{"formula": "3C-SiC", "sg": "F-43m", "case": "Li replacing C", "xc": "DD-RSH-CAM", "remark": "a charge may not be stable", "0–0 transition energy for hole capture starting from charge state +2 [eV]": 1.49, "reorganization energy for hole capture by the q = +2 defect [eV]": 0.36, "mean phonon energy of the q → q + 1 hole-capture transition with q = +2 [meV]": 73, "lower bound to the Huang-Rhys S factor for hole capture at a centre in charge state +2": 5.0, "classical barrier ΔEb for non-radiative hole capture in the +2 charge state [eV]": 0.88, "luminescence band maximum for radiative capture of a hole by the defect with charge +2 [eV]": 1.13}